With PBEsol, we obtain for MgPb3Se2Te2 (P3m1) a volumetric mass density of 5.855 g/cm³, an average distance from each atom to its closest neighbor of 2.877 Å, an a of 4.447 Å, a lattice parameter c of 35.07 Å and a Pb-site bond length averaged over the 4 nearest neighbours of 3.012 Å. With PBE, we obtain for Pb$_{2}$GeSiO$_{8}$ (C2/m, monoclinic) a volumetric mass density of 7.644 g/cm³, an average distance from each atom to its closest neighbor of 1.896 Å, an a of 9.411 Å, a lattice constant b of 6.240 Å, a lattice parameter c of 4.759 Å and a lattice angle β of the conventional cell of 91.35 deg.